Simulation summary

cubic Co₂FeGa (Fm-3m, cubic) / PBEsol / density of electronic states g(E) within roughly 0.2 eV on either side of the Fermi level 0.288 states/eV per atom / average band velocity magnitude at EF 5.897 10⁵ m/s / spin polarization near the Fermi level 51.62 % / modulus of rigidity (Hill average) 98.71 GPa / modulus of elasticity (Hill average) 257.1 GPa / elastic stiffness c11 286.7 GPa
trigonal TiMoCN (P3m1, trigonal), +1% uniaxial strain along [1-100], other dimensions held / r2SCAN / density of electronic states g(E) within roughly 0.2 eV on either side of the Fermi level 0.346 states/eV per atom
orthorhombic NiCr₃C₄ (Pmmm, orthorhombic) / PBE / density of electronic states g(E) within roughly 0.2 eV on either side of the Fermi level 0.588 states/eV per atom / spin polarization near the Fermi level 3.90 % / largest atomic spin magnetic moment 1.301 μ_B
hexagonal WMoCo₆ (P-6m2, hexagonal) / AM05 / density of electronic states g(E) within roughly 0.2 eV on either side of the Fermi level 0.827 states/eV per atom / spin polarization near the Fermi level -3.79 % / largest atomic spin magnetic moment 0.316 μ_B